Computed values

An O atom (bonded to 1 In and 3 Zn at 1.92 to 2.13 Å) in amorphous oxide of In and Zn in the atomic ratio 1:3 (defect-free, melt-quenched sample 6) was studied in r2SCAN with semicore states (remark: such values missed their lab check; a learned potential made the glass; the sign means little, as η is near 1), where its C_Q(¹⁷O) equals 1.93 MHz. Within r2SCAN, an O atom (bonded to 3 Ga; 2.90 Å from the defect) at an O vacancy (charge 0; the missing O was bonded to 4 Ga; nearest metals Ga at 1.5 Å, Ga at 2.0 Å, Ga at 2.3 Å, Ga at 2.4 Å and Ga at 3.3 Å) in amorphous oxide of In and Ga in the atomic ratio 1:5 (remark: such values missed their lab check; a learned potential made the glass) is found to have a C_Q(¹⁷O) of 5.27 MHz and an asymmetry parameter η of the electric field gradient tensor of 0.46. The reaction Si-O + H2S → Si-SH + H-O of one molecule with one Si-O bond in amorphous SiOCN with 11 at.% H (Si40O40N18C10H14 model) (local geometry of one site selected for a low transition state: Si–O 1.63 Å, Si–O–Si 156°, 4 O nearest neighbours at the attacked Si, 2 Si at the leaving O) was studied in r2SCAN+rVV10 (remark: barely checked against measurements; the glass is a bond-switching model; probably about 0.2 eV too low, to judge by coupled cluster on molecules), where its relative TS energy ΔE_TS (w.r.t. the gas-phase reactant and guest-free glass) equals 0.98 eV and its E_a (from the molecule's lowest state next to the bond) equals 1.54 eV. A F–Zn defect pair (F_i–Zn_Ga) in wurtzite gallium nitride (charge -1, spin 1/2, about Cs symmetry, nucleus: Ga with 4 N at 1.94 to 1.96 Å, 1.94 Å from the atom with the most spin, mean of 2 alike) was studied in PBEsol on HSE06 geometries, where its ⁶⁹Ga nuclear quadrupole coupling eQV_zz/h equals 17.3 MHz and its local spin population from Voronoi analysis equals -0.005 electrons. a gallium vacancy near the interface of Al2O3 with the As-terminated (001) surface of In0.5Ga0.5As (depth 8.4 Å in In0.5Ga0.5As from interface 2, the lower (001) In0.5Ga0.5As face, As-terminated, in contact with Al2O3, bonded to 4 As) was studied in HSE06 (remark: one site in one model; one charge is only metastable; this method missed its lab check), where its -2/-3 CTL relative to the In0.5Ga0.5As VBM equals 0.56 eV, its distance below the In0.5Ga0.5As CBM of the Fermi level at which charge states -2 and -3 have equal formation energy equals -0.04 eV, its E_t − E_v (-2/-3), a-Al2O3 equals 4.15 eV and its E_c − E(-2/-3), amorphous Al2O3 equals 1.29 eV. Within optB88-vdW//rev-vdW-DF2, the reaction Rh(C2H4)2(acac)* → Rh(C2H4)2* + acac* on Rh(211) precovered with 5.6 Al per nm² (1.78 nm² cell, acac: acetylacetonate) (remark: the same calculation in rev-vdW-DF2 missed its lab check on clean surfaces' barriers; it binds differently on the clean surface) is found to have a transition-state energy relative to that on the clean surface, both referenced to the gas phase of -0.33 eV. Within PBEsol on r2SCAN geometries, an extra La atom in hydrogenated amorphous silicon nitride (SiN:H) with 20% H (charge +1, mean over cells) (remark: not checked against measurements; the glass is a bond-switching model; a lower path may be missing; the guest binds to a flaw of the glass in some cells) is found to have an E_m (10 Å, from lowest-energy site) of 4.31 eV. Within ωB97X-D3(BJ), the activated complex in the gas-phase protolytic reaction between Sn(NH2)Cl3 and NH3 that yields Sn(NH2)2Cl2 and HCl (S = 0 pathway) is found to have an imag. freq. (abs. value) of 358 cm⁻¹ and a Hirshfeld group charge Q of the atoms originating from the first reactant of -0.12 e. A Zn atom (bonded to 5 O; to 4 O without the defect; 2.68 Å from the defect) at interstitial H (charge -1; as a hydroxyl; nearest metals In at 2.7 Å, Zn at 2.7 Å, Zn at 2.7 Å, Ga at 2.9 Å and Zn at 3.0 Å) in a-InGaZnO (In:Ga:Zn = 2:1:2) was studied in LAK on r2SCAN geometries (remark: such values missed their lab check; a learned potential made the glass; metals trap two of the electrons, and in HSE06 such forms are almost never as stable as charge +1; includes a lasting rearrangement of the glass), where its ⁶⁷Zn quadrupolar coupling constant C_Q equals 27.9 MHz. An ordered monolayer of the carboxylic acid C9H18O2 (R-COOH → RCOO* + H*, R = octyl, H* on a surface anion) on pristine (110) surface of rutile TiO2 was studied in r2SCAN+rVV10 on rev-vdW-DF2 geometries (remark: not checked against measurements; sensitive to the slab's thickness; a small difference, which magnifies errors; at one density or more, not every molecule is bonded to the surface; at one density or more, protons moved, so the layer isn't quite the equation's product), where its ΔE per added molecule (3.49 → 5.23 molecules/nm², ΔE < 0 favorable) equals -1.4 eV. Within r2SCAN, Al3Sc (L12, Cu3Au structure type), Σ5 (310)[001] symmetric tilt GB, Mo on Al site (replacing Al at the most compressed boundary site, coverage of one solute atom per 1.06 nm²) (remark: not checked against measurements) is found to have an energy change on moving the solute from a substitutional site in bulk Al3Sc to the segregation site of 0.05 eV. Within HSE06, Hf on Si's site near the interface of monoclinic HfO2(001) on amorphous SiO2 (6.3 Å into the amorphous SiO2 from interface 2, at a site bonded to 4 O) (remark: one site in one model; shallow levels aren't counted) is found to have a stable charge across the gap of monoclinic HfO2 of 0.00 e. Within ωB97M-V/SMD//B3LYP-D4, the second transition state in the aqueous cleavage of the Si-O bond of SiF3-OAl(OH)3⁻ (a cluster model of a silicate of Al) by water (helped by H3PO4) (3 further explicit waters, etchant at 1 mol/L, associative path; at this point: 2 H transfers) is found to have a Si(central)–O(leaving) Wiberg index of 0.66, an IAO charge on the central Si atom of 2.00 e and a leaving O atom charge (IAO) of -0.93 e. The band of the antisymmetric Al-N stretch of N bonded to three Al and Hf (the 2nd highest in wavenumber of 3 such; one mode per cell) at the reacting site after the step Hf(NMe2)4 → Hf(NMe2)3* + NMe2* on clean AlN(10-10) (in-plane cell area of 0.9 nm²) was studied in HSE06-D3(BJ) (remark: the product may have lower forms), where its harmonic frequency equals 726 cm⁻¹. Within r2SCAN molecular dynamics, the recoil ejection of AlF2 from the surface of reconstructed variant of F-bearing amorphous Al2O3 (Al at z_top − 2.99 Å (z_top = highest atom), AlF2 kicked as one unit along the outward normal with its shared ligands, bonded to the surface via 4 Al-O and 2 F-Al, A = 1.11 nm², T = 0 K, 22.45 eV recoil, single trajectory) (remark: a learned potential made the glass) is found to have a greatest atomic displacement in the substrate at the instant the recoiling AlF2 escapes of 2.31 angstrom. An O atom (bonded to 4 Hf at 2.20 to 2.46 Å; 1.3 Å from the defect's centre; 3.0 Å into the amorphous HfO2 from the interface) at an O vacancy (charge +2; 3.7 Å into the amorphous HfO2 from the interface) in a stack of bilayer of a-HfO2 on top of a-InGaZnO4 was studied in HSE06 (remark: one small model of the interface; includes a wider rearrangement of the stack), where its IAO partial charge on O in the ground state equals -0.83 e.